According to r2SCAN+U, V2O3 in Pbca, No. 61 has a hole mass (along b) of 4.3 m_e and a hole mass (along a) of 5.5 m_e.

At the r2SCAN+U level, CaMg14VO16 in Pmmm, No. 47 shows a hole mass (along c) of 17 m_e and a hole mass (along a) of 39 m_e.

According to r2SCAN meta-GGA, RbMgH3 in R-3m, No. 166 has a hole mass (in the ab plane) of 1.3 m_e and a hole mass (along c) of 0.86 m_e.

According to r2SCAN meta-GGA, SrLaSi4N7 in P63mc, No. 186 has a hole mass (in the ab plane) of 4.7 m_e and a hole mass (along c) of 1.0 m_e.

At the r2SCAN meta-GGA level, Ca3Al2N4 in C2/m shows a hole mass (along b) of 0.49 m_e, a hole mass (at 5° from a) of 3.5 m_e and a hole mass (at 5° from the normal to the ab plane) of 36 m_e.

According to r2SCAN+rVV10, AgAuI2Cl2 in C2/c, No. 15 has a hole mass (at 13° from c) of 1.3 m_e, a hole mass (at 13° from the normal to the bc plane) of 2.2 m_e and a hole mass (along b) of 7.8 m_e.

According to r2SCAN meta-GGA, La2ZnS4 in P21/m, No. 11 has a hole mass (along b) of 0.27 m_e, a hole mass (at 3° from [10−1]) of 2.9 m_e and a hole mass (at 15° from [101]) of 3.2 m_e.

At the r2SCAN+rVV10 level, C11H20Cl3GaN2 in P-1 shows a hole mass (at 26° from [111]) of 5.5 m_e, a hole mass (at 16° from c) of 15 m_e and a hole mass (at 9° from [1−10]) of 32 m_e.

At the r2SCAN+rVV10 level, C12H10Cl3NO3S in P21/m shows a hole mass (along a) of 2.4 m_e and a hole mass (along b) of 3.2 m_e.

According to r2SCAN meta-GGA, YMgB5O10 in P21/c, No. 14 has a hole mass (along a) of 12 m_e, a hole mass (along b) of 14 m_e and a hole mass (normal to the ab plane) of 22 m_e.

At the r2SCAN meta-GGA level, ZrO2 in Pca21, No. 29 shows a hole mass (along a) of 1.2 m_e, a hole mass (along c) of 2.6 m_e and a hole mass (along b) of 7.5 m_e.

At the r2SCAN+rVV10 level, C16H15N3O in P-1 shows a hole mass (at 17° from the normal to the ab plane) of 13 m_e and a hole mass (at 16° from a) of 35 m_e.

At the r2SCAN meta-GGA level, CdBeO2 in I-42d, No. 122 shows a hole mass (in the ab plane) of 2.1 m_e and a hole mass (along c) of 6.3 m_e.

According to r2SCAN+rVV10, ZrHTeBr in R3m, No. 160 has a hole mass (in the ab plane) of 0.60 m_e and a hole mass (along c) of 1.6 m_e.

At the r2SCAN meta-GGA level, InGe2NbO8 in I-4m2, No. 119 shows a hole mass (in the ab plane) of 3.7 m_e and a hole mass (along c) of 2.5 m_e.

According to r2SCAN meta-GGA, Na4TiS4 in P-421c, No. 114 has a hole mass (in the ab plane) of 1.7 m_e and a hole mass (along c) of 3.5 m_e.